Calculated properties

With r2SCAN, we obtain for EuIr₂As₂ (space group I4/mmm, #139) a max. atomic moment of 6.90 μ_B, a magnetisation μ0M of 0.00 T, a modulus of the electron spin polarization P(EF) of 0.0 % and a min(E_non-FM) − EFM of -29 meV per magnetic atom. Calculations on LiBaP (space group P-6m2, #187) with r2SCAN yield a density of 3.81 g/cm3, a ΔE vs. competing phases of 39 meV per atom and a cohesive energy of 3.40 eV/atom. With r2SCAN, we obtain for TaO(AsO4) (space group Cmc21) a density of 5.11 g/cm3, a ΔE vs. competing phases of -77 meV per atom and a cohesive energy of 5.80 eV/atom. With r²SCAN+rVV10, we obtain for SrLuCuTe₃ (space group Cmcm, #63) a magnetization M of 0.00 Bohr magnetons per atom. With PBE, we obtain for U2ReH6 (space group Fm-3m) (no spin) an atomic volume of 9.8 Å^3/atom. With r2SCAN, we obtain for SrAlSbTe₄ (space group C2/m, #12) a formation energy per atom of -0.79 eV/atom. Calculations on HfNbTe (space group P4/nmm, #129) with r²SCAN+rVV10 yield a magnetization M of 0.00 Bohr magnetons per atom. Calculations on Zn3Ni4O8 (space group R-3m) with r²SCAN+U yield a density of 6.31 g/cm3 and a ΔE vs. competing phases of 51 meV per atom.